Calculated properties

| Formula | Symmetry | Case | Theory | Result |
|---|---|---|---|---|
| MoWGe2Si2 | No. 12 | neutral Mo vacancy, 36-atom supercell | PBEsol | D(E) averaged from about 0.4 eV below to about 0.4 eV above EF 0.184 states/eV per atom |
| pyrite-type CdS2 | - | (001) slab, slab thickness = 6.3 Å | PBE | surface formation energy 0.2 J m-2 |
| CdPbTe2 | No. 186 | - | LDA | computed lowest direct bandgap 0.884 eV |
| scotlandite (PbSO3) | - | (010) slab, slab thickness = 8.0 Å | PBEsol | ionisation energy 6.0 eV |
| Ba2N | R-3m | (11-20) surface, 7.9 Å film | AM05 | work function Φ 0.3 eV |
| ZnBe3O4 | - | (010)-oriented film, ≈10-Å-thick layer, indices in the ordered crystal's lattice basis | PBE | lattice parameter a 2.800 Å; b lattice parameter 7.273 Å; mean nearest-neighbour (NN) spacing 1.628 Å; out-of-plane distance between the outermost atoms 9.063 Å |
| SiSn | No. 44 | (100) slab, 6.3-Å-thick slab passivated with hydrogen | PBEsol | computed bandgap energy 1.3 eV |
| PdK2Cl4 | No. 123 | - | rSCAN | conduction-band effective mass 1.00 mₑ |